Computed values

the gas-phase abstraction Ga(CH3)3 + Cl → Ga(CH2)(CH3)2 + HCl | transition-state theory with Eckart tunneling on CCSD(T)//ωB97X-D3(BJ) (remark: this method's rates of abstraction were about tenfold off measurements; overstated, as the saddle lies below the reactants; the pair may be trapped as a complex; its basis overbinds saddles with such heavy atoms, so the barrier is probably too low) | log10 k at 100 °C (high-pressure limit, k in cm³ molecule⁻¹ s⁻¹): -9.8 | log10 k at 200 °C (high-pressure limit, k in cm³ molecule⁻¹ s⁻¹): -10.1 | log10 k at 300 °C (high-pressure limit, k in cm³ molecule⁻¹ s⁻¹): -10.3 | log10 k at 400 °C (high-pressure limit, k in cm³ molecule⁻¹ s⁻¹): -10.5
gas-phase reaction HfCp2Cl2 + HOSiH2OSiH2OH → Hf(OSiH2OSiH2OH)Cp2Cl + HCl, second reactant: a molecular model of a pair of neighbouring silanols; surface modeled: silica | transition-state theory with Eckart tunneling on PBE0-D3(BJ)//ωB97X-D3(BJ) (remark: not checked against measurements; a proton relay through the neighboring OH wasn't searched, and can be far lower; a lower saddle may exist; overstated, as the saddle lies below the reactants) | log10 k at 100 °C (high-pressure limit, k in cm³ molecule⁻¹ s⁻¹): -15.7 | log10 k at 200 °C (high-pressure limit, k in cm³ molecule⁻¹ s⁻¹): -16.1 | log10 k at 300 °C (high-pressure limit, k in cm³ molecule⁻¹ s⁻¹): -16.3 | log10 k at 400 °C (high-pressure limit, k in cm³ molecule⁻¹ s⁻¹): -16.5
gas-phase abstraction pathway from Si(CH$_{3}$)$_{4}$ + OH to Si(CH$_{2}$)(CH$_{3}$)$_{3}$ + H$_{2}$O | transition-state theory with Eckart tunneling on PBE0-D3(BJ)//ωB97X-D3(BJ) | log10 k at 100 °C (high-pressure limit, k in cm³ molecule⁻¹ s⁻¹): -10.2 | log10 k at 200 °C (high-pressure limit, k in cm³ molecule⁻¹ s⁻¹): -10.5 | log10 k at 300 °C (high-pressure limit, k in cm³ molecule⁻¹ s⁻¹): -10.7 | log10 k at 400 °C (high-pressure limit, k in cm³ molecule⁻¹ s⁻¹): -10.8
gas-phase reaction between SiH$_{3}$I and atomic H yielding SiH$_{3}$ and HI by abstraction | transition-state theory with Eckart tunneling on PW6B95-D3(BJ)//ωB97X-D3(BJ) | log10 k at 100 °C (high-pressure limit, k in cm³ molecule⁻¹ s⁻¹): -12.0 | log10 k at 200 °C (high-pressure limit, k in cm³ molecule⁻¹ s⁻¹): -11.5 | log10 k at 300 °C (high-pressure limit, k in cm³ molecule⁻¹ s⁻¹): -11.1 | log10 k at 400 °C (high-pressure limit, k in cm³ molecule⁻¹ s⁻¹): -10.9
gas-phase reaction Ru(dmbd)(CO)2 + Si(OH)(NH2)3 → RuH(OSi(NH2)3)(dmbd)(CO)2, second reactant: a molecular model of a silanol on nitride; surface modeled: silicon nitride; dmbd: 2,3-dimethylbutadiene | transition-state theory with Eckart tunneling on r2SCAN-D4//ωB97X-D3(BJ) (remark: not checked against measurements; part of the path wasn't followed, so the barrier may be higher) | log10 k at 100 °C (high-pressure limit, k in cm³ molecule⁻¹ s⁻¹): -26.7 | log10 k at 200 °C (high-pressure limit, k in cm³ molecule⁻¹ s⁻¹): -24.7 | log10 k at 300 °C (high-pressure limit, k in cm³ molecule⁻¹ s⁻¹): -23.3 | log10 k at 400 °C (high-pressure limit, k in cm³ molecule⁻¹ s⁻¹): -22.3
the gas-phase silylation SiH3N(CH3)2 + SiH4 → CH3N(CH3)SiH2SiH3 + H2 | transition-state theory with Eckart tunneling on PW6B95-D3(BJ)//ωB97X-D3(BJ) (remark: not checked against measurements) | log10 k at 100 °C (high-pressure limit, k in cm³ molecule⁻¹ s⁻¹): -43.8 | log10 k at 200 °C (high-pressure limit, k in cm³ molecule⁻¹ s⁻¹): -37.5 | log10 k at 300 °C (high-pressure limit, k in cm³ molecule⁻¹ s⁻¹): -33.4 | log10 k at 400 °C (high-pressure limit, k in cm³ molecule⁻¹ s⁻¹): -30.4
gas-phase reaction WF6 + SiCl(OSiH3)3 → WClF5 + SiF(OSiH3)3, second reactant: a molecular model of a chloride; surface modeled: silica | transition-state theory with Eckart tunneling on PW6B95-D3(BJ)//ωB97X-D3(BJ) (remark: not checked against measurements) | log10 k at 100 °C (high-pressure limit, k in cm³ molecule⁻¹ s⁻¹): -32.6 | log10 k at 200 °C (high-pressure limit, k in cm³ molecule⁻¹ s⁻¹): -29.2 | log10 k at 300 °C (high-pressure limit, k in cm³ molecule⁻¹ s⁻¹): -27.0 | log10 k at 400 °C (high-pressure limit, k in cm³ molecule⁻¹ s⁻¹): -25.3
the gas-phase oxidative addition PtCl2(CO) + CH4 → PtH(CH3)Cl2(CO) | transition-state theory with Eckart tunneling on PBE0-D3(BJ)//ωB97X-D3(BJ) (remark: the same calculation in ωB97M-V missed its lab check on rates; may be far slower at low pressure) | log10 k at 100 °C (high-pressure limit, k in cm³ molecule⁻¹ s⁻¹): -20.0 | log10 k at 200 °C (high-pressure limit, k in cm³ molecule⁻¹ s⁻¹): -18.5 | log10 k at 300 °C (high-pressure limit, k in cm³ molecule⁻¹ s⁻¹): -17.4 | log10 k at 400 °C (high-pressure limit, k in cm³ molecule⁻¹ s⁻¹): -16.6
gas-phase ligand-exchange reaction SiH$_{3}$N(CH$_{3}$)$_{2}$ + AlI$_{3}$ → SiH$_{2}$IN(CH$_{3}$)$_{2}$ + AlHI$_{2}$ | transition-state theory with Eckart tunneling on r2SCAN-D4//ωB97X-D3(BJ) (remark: not checked against measurements; the pair may be trapped as a complex) | log10 k at 100 °C (high-pressure limit, k in cm³ molecule⁻¹ s⁻¹): -18.5 | log10 k at 200 °C (high-pressure limit, k in cm³ molecule⁻¹ s⁻¹): -17.9 | log10 k at 300 °C (high-pressure limit, k in cm³ molecule⁻¹ s⁻¹): -17.5 | log10 k at 400 °C (high-pressure limit, k in cm³ molecule⁻¹ s⁻¹): -17.2
the gas-phase ligand exchange SiBr4 + AlH3 → SiHBr3 + AlH2Br | transition-state theory with Eckart tunneling on PW6B95-D3(BJ)//ωB97X-D3(BJ) (remark: not checked against measurements; overstated, as the saddle lies below the reactants) | log10 k at 100 °C (high-pressure limit, k in cm³ molecule⁻¹ s⁻¹): -13.0 | log10 k at 200 °C (high-pressure limit, k in cm³ molecule⁻¹ s⁻¹): -13.1 | log10 k at 300 °C (high-pressure limit, k in cm³ molecule⁻¹ s⁻¹): -13.1 | log10 k at 400 °C (high-pressure limit, k in cm³ molecule⁻¹ s⁻¹): -13.1
gas-phase formation of In(SiH$_{3}$)Cl$_{2}$ and SiH$_{3}$Cl from InCl$_{3}$ and Si$_{2}$H$_{6}$ by silylation | transition-state theory with Eckart tunneling on PW6B95-D3(BJ)//ωB97X-D3(BJ) (remark: not checked against measurements) | log10 k at 100 °C (high-pressure limit, k in cm³ molecule⁻¹ s⁻¹): -27.7 | log10 k at 200 °C (high-pressure limit, k in cm³ molecule⁻¹ s⁻¹): -24.9 | log10 k at 300 °C (high-pressure limit, k in cm³ molecule⁻¹ s⁻¹): -23.0 | log10 k at 400 °C (high-pressure limit, k in cm³ molecule⁻¹ s⁻¹): -21.6
gas-phase reaction Si(OCH3)3(CH2CH2CH3) + Si(NH2)4 → Si(NH2)(OCH3)2(CH2CH2CH3) + Si(NH2)3(OCH3), second reactant: a molecular model of an amino group; surface modeled: silicon nitride | transition-state theory with Eckart tunneling on PW6B95-D3(BJ)//ωB97X-D3(BJ) (remark: not checked against measurements; a lower saddle may exist) | log10 k at 100 °C (high-pressure limit, k in cm³ molecule⁻¹ s⁻¹): -27.7 | log10 k at 200 °C (high-pressure limit, k in cm³ molecule⁻¹ s⁻¹): -25.6 | log10 k at 300 °C (high-pressure limit, k in cm³ molecule⁻¹ s⁻¹): -24.1 | log10 k at 400 °C (high-pressure limit, k in cm³ molecule⁻¹ s⁻¹): -23.1
the gas-phase oxidative addition RhCl(CO)2 + H2 → RhH2Cl(CO)2 | transition-state theory with Eckart tunneling on r2SCAN-D4//ωB97X-D3(BJ) (remark: the same calculation in ωB97M-V missed its lab check on rates; overstated, as the saddle lies below the reactants; may be far slower at low pressure) | log10 k at 100 °C (high-pressure limit, k in cm³ molecule⁻¹ s⁻¹): -9.2 | log10 k at 200 °C (high-pressure limit, k in cm³ molecule⁻¹ s⁻¹): -9.8 | log10 k at 300 °C (high-pressure limit, k in cm³ molecule⁻¹ s⁻¹): -10.2 | log10 k at 400 °C (high-pressure limit, k in cm³ molecule⁻¹ s⁻¹): -10.5
gas-phase reaction HfCpCl3 + Si(NH2)4 → Hf(NHSi(NH2)3)CpCl2 + HCl, second reactant: a molecular model of an amino group; surface modeled: silicon nitride | transition-state theory with Eckart tunneling on PW6B95-D3(BJ)//ωB97X-D3(BJ) (remark: not checked against measurements; the pair has a much lower bound form, so the molecule may stay on the site instead; another of the model's groups binds in the highest saddle, which may lie too low) | log10 k at 100 °C (high-pressure limit, k in cm³ molecule⁻¹ s⁻¹): -16.4 | log10 k at 200 °C (high-pressure limit, k in cm³ molecule⁻¹ s⁻¹): -16.6 | log10 k at 300 °C (high-pressure limit, k in cm³ molecule⁻¹ s⁻¹): -16.6 | log10 k at 400 °C (high-pressure limit, k in cm³ molecule⁻¹ s⁻¹): -16.7
gas-phase oxidative addition Mo(CH2CHCH2)Cp(CO) + CH3CH2I → Mo(CH2CHCH2)(C2H5)CpI(CO) | transition-state theory with Eckart tunneling on r2SCAN-D4//ωB97X-D3(BJ) (remark: the same calculation in ωB97M-V missed its lab check on rates; may be far slower at low pressure; backside and radical paths weren't searched) | log10 k at 100 °C (high-pressure limit, k in cm³ molecule⁻¹ s⁻¹): -22.0 | log10 k at 200 °C (high-pressure limit, k in cm³ molecule⁻¹ s⁻¹): -20.7 | log10 k at 300 °C (high-pressure limit, k in cm³ molecule⁻¹ s⁻¹): -19.8 | log10 k at 400 °C (high-pressure limit, k in cm³ molecule⁻¹ s⁻¹): -19.2
gas-phase abstraction pathway from MoF$_{6}$ + CH$_{3}$ to MoF$_{5}$ + CH$_{3}$F | transition-state theory with Eckart tunneling on PW6B95-D3(BJ)//ωB97X-D3(BJ) (remark: not checked against measurements) | log10 k at 100 °C (high-pressure limit, k in cm³ molecule⁻¹ s⁻¹): -11.4 | log10 k at 200 °C (high-pressure limit, k in cm³ molecule⁻¹ s⁻¹): -11.4 | log10 k at 300 °C (high-pressure limit, k in cm³ molecule⁻¹ s⁻¹): -11.4 | log10 k at 400 °C (high-pressure limit, k in cm³ molecule⁻¹ s⁻¹): -11.3